r²SCAN predicts that substitutional Mg on the Zn site at a perfect screw dislocation in ZnS (space group F-43m) (Burgers vector 1/2⟨110⟩, line along ⟨110⟩, core structure: shuffle set, in the middle of a six-membered ring, one defect per 15.2 Å of line) has a Mg nearest-neighbour distance at the dislocation core (q = 0) of 2.47 angstrom, a Löwdin charge on Mg at the dislocation core in charge state 0 of 1.46 e, a core-centre distance of the minimum-energy site, charge 0 of 1.6 angstrom and a percentage excess in Voronoi volume, in the pristine core, at its preferred site in charge state 0 of 0.8 %.
r²SCAN gives an additional magnesium atom in the amorphous Y2O3 matrix (charge +2, mean over cells' lowest sites) (remark: this method missed its lab check; a learned potential made the glass) a shortest interatomic distance from Mg of 1.97 angstrom.